Computed values

* Mg2InSbN4 [Pc]: r²SCAN+rVV10 heat of formation -0.49 eV atom⁻¹
* Ta4GaSi [P4/mcc]: r2SCAN meta-GGA heat of formation -0.47 eV atom⁻¹
* Ti6GaGe [#187]: r2SCAN meta-GGA heat of formation -0.40 eV atom⁻¹
* ScTiSb [#129]: r2SCAN meta-GGA heat of formation -0.81 eV atom⁻¹
* CaCu2V2O8 [#14]: r²SCAN+U heat of formation -2.11 eV atom⁻¹
* Hf2S [P63/mmc]: r2SCAN meta-GGA heat of formation -1.18 eV atom⁻¹
* YAlO3 [#185]: HSE06 hybrid DFT heat of formation -3.39 eV atom⁻¹ [measured: YAlO3 (perovskite, Pnma): formation enthalpy = -1813.4 kJ/mol, or -3.7589 eV/atom (298 K)]
* Ag2HgGeTeS3 [Cm]: HSE06 hybrid DFT heat of formation -0.27 eV atom⁻¹
* Ba5In2I2 [#64]: r²SCAN+rVV10 heat of formation -1.02 eV atom⁻¹
* Sr3AlAs3 [#64]: r2SCAN meta-GGA heat of formation -1.27 eV atom⁻¹
* Cs2HgF [C2/m]: r²SCAN+rVV10 heat of formation -1.53 eV atom⁻¹
* BaSrCeBiO6 [P-1]: r2SCAN meta-GGA heat of formation -2.69 eV atom⁻¹
* La4Si2I [#166]: r²SCAN+rVV10 heat of formation -0.84 eV atom⁻¹
* Zr4AsTe5 [#12]: r2SCAN meta-GGA heat of formation -1.10 eV atom⁻¹
* Sb2O(SO4)2 [P41212]: DFT (PBEsol) heat of formation -1.40 eV atom⁻¹
* Cu2MgSiSe4 [#31]: r²SCAN+rVV10 heat of formation -0.63 eV atom⁻¹
* PtC2O4N3H8Cl2 [#2]: r²SCAN+rVV10 heat of formation -0.57 eV atom⁻¹
* SnNb2O6 [C2/c]: r2SCAN meta-GGA heat of formation -2.60 eV atom⁻¹
* LaPt2Zn9 [#141]: r2SCAN meta-GGA heat of formation -0.49 eV atom⁻¹
* Fe11Ga13O32 [#2]: r²SCAN+U heat of formation -1.91 eV atom⁻¹
* KNa2CuO2 [I4mm]: r²SCAN+rVV10 heat of formation -1.25 eV atom⁻¹
* Bi4MgTe7 [P-3m1]: HSE06+D3 heat of formation -0.38 eV atom⁻¹
* Bi3SbO7 [P-1]: HSE06+D3 heat of formation -1.32 eV atom⁻¹
* CuCdAlTe3 [Cm]: HSE06 hybrid DFT heat of formation -0.52 eV atom⁻¹
* Hf8Ti15RuO48 [#1]: r2SCAN meta-GGA heat of formation -3.35 eV atom⁻¹
* 3R-ZrCl2: r²SCAN+rVV10 heat of formation -2.04 eV atom⁻¹ [measured: ZrCl2 (phase not stated): formation enthalpy = -120 kcal/mol, or -1.73 eV/atom (single crystal, 298.15 K)]
* Li2AgF4 [#15]: r2SCAN meta-GGA heat of formation -2.36 eV atom⁻¹
* Ag2BeSnS4 [#82]: r²SCAN+rVV10 heat of formation -0.55 eV atom⁻¹
* Hf5IrSb2 [#140]: r2SCAN meta-GGA heat of formation -0.67 eV atom⁻¹
* PrTa3O9 [P21/m]: r2SCAN meta-GGA heat of formation -3.29 eV atom⁻¹
* Mg7Sb10O18Br8 [P-1]: r²SCAN+U+rVV10 heat of formation -1.83 eV atom⁻¹
* Ir8As23N [#6], ISPIN = 1: r2SCAN meta-GGA heat of formation -0.39 eV atom⁻¹